DFT results

Formula	System	Method	Mean bond length from As to the ligand's phenolic O [Å]	Mean As–O(hydroxo) distance [Å]	Number of solute–H···OH₂ hydrogen bonds to the outer waters	Count of accepted hydrogen bonds from outer-sphere water
aqueous-phase [As(C6H4O2)(OH)4]−	octahedral, singlet, ligand bound by 2 phenolic O; ligand, in any protonation state: catecholate	B3LYP-D4/C-PCM with 12 explicit outer waters	1.916	1.826	4	7